{"formula": "Ac1 F1 I2", "sg": "R3m, rhombohedral", "xc": "r²SCAN+rVV10", "n(F 2p) per atom summed over filled states": 5.4, "barycentre of the filled part of the F 2p band referenced to the valence band edge Ev [eV]": -4.72}
{"formula": "Ca1 Sb2 Te4", "sg": "R-3m, rhombohedral", "xc": "r²SCAN+rVV10", "n(Sb 5s) per atom summed over filled states": 1.9, "barycentre of the filled part of the Sb 5s band referenced to the valence band edge Ev [eV]": -8.93, "n(Sb 5p) per atom summed over filled states": 2.7, "n(Te 5s) per atom summed over filled states": 1.9, "barycentre of the filled part of the Te 5s band referenced to the valence band edge Ev [eV]": -11.11, "n(Te 5p) per atom summed over filled states": 4.6}
{"formula": "Co1 Sb2 Y6", "sg": "P-62m, hexagonal", "xc": "r²SCAN+rVV10", "n(Sb 5p) per atom summed over filled states": 3.8, "Sb 5p-band center vs. EF (occupied states) [eV]": -3.11}
{"formula": "La3Cu3As4", "sg": "I-43d", "xc": "DFT-r2SCAN", "n(La 5d) per atom summed over filled states": 2.2, "n(La 4f) per atom summed over filled states": 0.2, "barycentre of the filled part of the La 4f band referenced to the valence band edge Ev [eV]": -1.82, "n(Cu 3d) per atom summed over filled states": 9.7, "barycentre of the filled part of the Cu 3d band referenced to the valence band edge Ev [eV]": -3.27, "n(As 4s) per atom summed over filled states": 1.6}
{"formula": "Au1 Nb1 Rh1 Ta1", "sg": "P4mm, tetragonal", "xc": "DFT-r2SCAN", "n(Ta 5d) per atom summed over filled states": 3.8, "Ta 5d-band center vs. EF (occupied states) [eV]": -2.85, "n(Nb 4d) per atom summed over filled states": 4.3, "Nb 4d-band center vs. EF (occupied states) [eV]": -2.58, "n(Rh 4d) per atom summed over filled states": 8.3, "Rh 4d-band center vs. EF (occupied states) [eV]": -2.92}
{"formula": "RhPtZnGa", "sg": "Pmmm", "xc": "DFT-r2SCAN", "n(Rh 4d) per atom summed over filled states": 8.6, "Rh 4d-band center vs. EF (occupied states) [eV]": -2.59, "n(Pt 5d) per atom summed over filled states": 9.1, "Pt 5d-band center vs. EF (occupied states) [eV]": -3.78, "n(Zn 3d) per atom summed over filled states": 10, "Zn 3d-band center vs. EF (occupied states) [eV]": -7.49}
{"formula": "Hf2Mo2C3", "sg": "C2/m", "xc": "DFT-r2SCAN", "n(Hf 5d) per atom summed over filled states": 2.9, "n(Mo 4d) per atom summed over filled states": 5.0, "Mo 4d-band center vs. EF (occupied states) [eV]": -3.40, "n(C 2p) per atom summed over filled states": 3.2, "C 2p-band center vs. EF (occupied states) [eV]": -4.38}
{"formula": "K2 O4 Tl1 Y1", "sg": "P2/m, monoclinic", "xc": "DFT-r2SCAN", "n(K 3p) per atom summed over filled states": 6.0, "barycentre of the filled part of the K 3p band referenced to the valence band edge Ev [eV]": -12.16, "n(Tl 6s) per atom summed over filled states": 0.9, "barycentre of the filled part of the Tl 6s band referenced to the valence band edge Ev [eV]": -4.84, "n(Tl 6p) per atom summed over filled states": 0.7, "barycentre of the filled part of the Tl 6p band referenced to the valence band edge Ev [eV]": -2.20}
{"formula": "Sc4RhCu2Al", "sg": "R-3m", "xc": "DFT-r2SCAN", "n(Sc 3d) per atom summed over filled states": 1.9, "Sc 3d-band center vs. EF (occupied states) [eV]": -2.04, "n(Rh 4d) per atom summed over filled states": 8.4, "Rh 4d-band center vs. EF (occupied states) [eV]": -2.89, "n(Cu 3d) per atom summed over filled states": 9.7, "Cu 3d-band center vs. EF (occupied states) [eV]": -3.30}
{"formula": "Pt3 Rh1 Ta4", "sg": "C2/m, monoclinic", "xc": "DFT-r2SCAN", "n(Ta 5d) per atom summed over filled states": 4.0, "Ta 5d-band center vs. EF (occupied states) [eV]": -2.72, "n(Rh 4d) per atom summed over filled states": 8.2, "Rh 4d-band center vs. EF (occupied states) [eV]": -3.16, "n(Pt 5d) per atom summed over filled states": 8.8, "Pt 5d-band center vs. EF (occupied states) [eV]": -4.40}
{"formula": "B3 Nb1 Zr1", "sg": "Cmcm, orthorhombic", "xc": "DFT-r2SCAN", "n(Zr 4d) per atom summed over filled states": 3.0, "Zr 4d-band center vs. EF (occupied states) [eV]": -3.75, "n(Nb 4d) per atom summed over filled states": 4.1, "Nb 4d-band center vs. EF (occupied states) [eV]": -2.97, "n(B 2p) per atom summed over filled states": 2.5, "B 2p-band center vs. EF (occupied states) [eV]": -4.55}
{"formula": "Tl2SeI2Br4", "sg": "I4/m", "xc": "r²SCAN+rVV10", "n(Br 4p) per atom summed over filled states": 5.3, "barycentre of the filled part of the Br 4p band referenced to the valence band edge Ev [eV]": -1.64}